## H interstitial near the polar-face interfaces of SiO2 on 4H-SiC, model 3, 2.0 Å from interface 2 on the amorphous SiO2 side, C face (000-1) of 4H-SiC, q = +1: 1 C bonds, q = -1: 1 C bonds
HISS results
remark: one site in one model; includes a wider rearrangement of the stack; its rebonding leaves an atom further out short of a bond; the H stays a proton, with its electrons on the stack's own atoms; its depth differs with its charge; the same calculation in HSE06 missed its lab check
defect effective U parameter centered on charge state 0: -1.08 eV